Computed values

When the reaction Ru(EtCp)(dmpd) → Ru(dmpd)* + EtCp* (Ru(EtCp)(dmpd) = (2,4-dimethylpentadienyl)(ethylcyclopentadienyl)ruthenium) at a full inhibitor layer of pyridine (bound by pyridine → C5H4N* + ½ H2; 4.5 per nm²), less one molecule per cell, on clean (100) surface of TiN (1.78 nm² cell) is calculated with rev-vdW-DF2//r2SCAN+rVV10 (remark: not checked against measurements; from a constrained structure, not a true saddle), the transition-state energy (relative to the separated reactants) is 5.89 eV and the shift of the transition-state energy by the inhibitor (inhibited less uninhibited surface, each at its best site) is 5.27 eV.
When the reaction [C4H6O2]H* + RuO4 → [C4H6O2]ORuO2(OH)* at a full inhibitor layer of butanoic acid (bound by nPrCOOH + NH2* → C4H7O2* + NH3; 4.3 per nm²), less one molecule per cell, on a-Si3N4 with 4.3 NH2/nm² and 4.3 NH/nm² (1.16 nm² cell) is calculated with HSE06-D3(BJ)//r2SCAN+rVV10 (remark: not checked against measurements; its edge-sharing tetrahedra may be unusually reactive; its electronic state is in doubt; one patch of a glass that a learned potential made; the slab has a lower form), the transition-state energy (relative to the separated reactants) is 0.56 eV and the activation barrier (from the adsorbed state) is 0.95 eV.
When the reaction Mo(PhEt)2 → Mo(PhEt)* + PhEt* (Mo(PhEt)2 = bis(ethylbenzene)molybdenum) at a full inhibitor layer of butanethiol (bound by BuSH → C4H9S* + ½ H2; 5.9 per nm²) on clean (110) facet of Mo (1.54 nm² cell) is calculated with optB88-vdW//r2SCAN+rVV10 (remark: not checked against measurements; a structure isn't fully relaxed; a surface atom is drawn up, over an unknown barrier; the top may be a constrained point on the way into the layer), the transition-state energy (relative to the separated reactants) is 8.62 eV and the shift of the transition-state energy by the inhibitor (inhibited less uninhibited surface, each at its best site) is 11.55 eV.
When the reaction Hf(OiPr)4 → C12H27HfO4* + H* (by C-H scission; Hf(OiPr)4 = tetraisopropoxohafnium) at a full inhibitor layer of butanethiol (bound by BuSH → C4H9S* + ½ H2; 5.7 per nm²) on clean (0001) facet of Ru (1.57 nm² cell) is calculated with optB88-vdW//r2SCAN+rVV10 (remark: not checked against measurements; from a constrained structure, not a true saddle; the inhibitors move aside, over an unknown barrier), the transition-state energy (relative to the separated reactants) is 2.93 eV, the activation barrier (from the adsorbed state) is 4.05 eV and the shift of the transition-state energy by the inhibitor (inhibited less uninhibited surface, each at its best site) is 5.06 eV.
When the reaction [C2H3O2]* + Ru(C6H6)(chd) → [C2H3O2]Ru(C6H6)* + chd (Ru(C6H6)(chd) = (benzene)(1,3-cyclohexadiene)ruthenium) at a full inhibitor layer of acetic acid (bound by AcOH + OH* → C2H3O2* + H2O; 0.7 per nm²) on methylated amorphous SiO2 with 2.8 Si-CH3/nm² and 1.4 OH/nm² (model of SiOCH) (1.45 nm² cell) is calculated with optB88-vdW//r2SCAN+rVV10 (remark: not checked against measurements; from a constrained structure, not a true saddle; one patch of a glass that a learned potential made; the products lie above the transition state; the slab may have a lower form), the transition-state energy (relative to the separated reactants) is 2.09 eV.
When the reaction O-[C5H13O2Si]* + MoO2Cl2 → O-MoOCl2(O[C5H13O2Si])* at a full inhibitor layer of trimethoxy(propyl)silane (bound by Si(nPr)(OMe)3 + H* → SiC5H13O2* + CH4O; 2.0 per nm²) on amorphous TiO2 with 4.1 OH per nm² (1.46 nm² cell) is calculated with HSE06-D3(BJ)//r2SCAN+rVV10 (remark: not checked against measurements; an unconfirmed saddle; one patch of a glass that a learned potential made), the transition-state energy (relative to the separated reactants) is 0.56 eV and the activation barrier (from the adsorbed state) is 2.16 eV.
When the reaction As-As + H2O → As-OH + H-As of one molecule with one As-As bond in amorphous As2Se3 (lowest found in a search over such bonds) is calculated with r2SCAN+rVV10 (remark: barely checked against measurements; a learned potential made the glass; probably about 0.2 eV too low, to judge by coupled cluster on molecules; a higher saddle may lie on the way), the transition-state energy (relative to the free gas and the empty glass) is 0.87 eV.
We ran HSE06-D3(BJ)//r2SCAN+rVV10 on the reaction BuSH → SBu* + H* (by S-H scission; BuSH = butanethiol) on non-crystalline HfO2 with an areal fluorine density of 6.7 atoms nm⁻² (1.19 nm² cell) (remark: r2SCAN+rVV10 missed its lab check on barriers; one patch of a glass that a learned potential made; the slab has a lower form) and found that its transition-state energy (relative to the separated reactants) is -0.71 eV.
We ran r2SCAN+rVV10 on the reaction Si-OH + NH3 → Si-NH2 + H2O of one molecule with one Si-OH bond in amorphous SiO2 with one OH group per six Si atoms (Si36O75H6 model) (at one 1.61 Å bond picked as typical, with the attacked Si bonded to 4 O, and the leaving O to 1 H and 1 Si at an angle of 123° to the bond) (remark: barely checked against measurements; the glass is a bond-switching model; probably about 0.2 eV too low, to judge by coupled cluster on molecules) and found that its transition-state energy (relative to the free gas and the empty glass) is 1.19 eV and its activation barrier (from the molecule's lowest state beside the bond) is 1.77 eV.
When the reaction WCl5 → WCl4* + Cl* at a full inhibitor layer of (dimethylamino)trimethylsilane (bound by SiMe3(NMe2) → SiC5H14N* + ½ H2; 2.0 per nm²) on clean (110) facet of W (1.48 nm² cell) is calculated with optB88-vdW//r2SCAN+rVV10 (remark: not checked against measurements; from a constrained structure, not a true saddle; the inhibitors move aside, over an unknown barrier), the transition-state energy (relative to the separated reactants) is -4.28 eV and the activation barrier (from the adsorbed state) is 0.44 eV.
When the reaction Si-O + NH3 → Si-NH2 + H-O of one molecule with one Si-O bond in amorphous carbon-doped silicon oxide (SiCOH) with a methyl/Si molar ratio of unity (represented by Si22C22O33H66) (at one 1.63 Å bond picked for a low transition state, with the attacked Si bonded to 3 O and 1 C, and the leaving O to 2 Si at an angle of 140° to the bond) is calculated with r2SCAN on r2SCAN+rVV10 geometries (remark: barely checked against measurements; the glass is a bond-switching model; probably about 0.2 eV too low, to judge by coupled cluster on molecules), the transition-state energy (relative to the free gas and the empty glass) is 1.24 eV.
When the reaction P=O + NH3 → P(NH2)-OH of one molecule with one P=O bond in borophosphosilicate glass with three B and two P to 14 Si (modelled as Si28B6P4O75) (at one 1.45 Å bond picked as typical, with the attacked P bonded to O at 1.45, O at 1.56, O at 1.56 and O at 1.58 Å, and the double bond's O to 1 P) is calculated with r2SCAN on r2SCAN+rVV10 geometries (remark: barely checked against measurements; the glass is a bond-switching model; probably about 0.2 eV too low, to judge by coupled cluster on molecules), the transition-state energy (relative to the free gas and the empty glass) is 1.71 eV.